Simulation summary

r2SCAN+rVV10 gives the ligand transfer F* + B(CH3)3 → CH3* + BF(CH3)2, which hands CH3 to a top Ga atom (originally bonded to 3 F and 2 O) on fluorinated β-Ga2O3(010) with 11.6 F/nm² (surface unit cell of 1.37 nm²) (remark: the surface is metastable, as it has a lower form) a length of the new C-Ga bond in the product of 1.92 Å.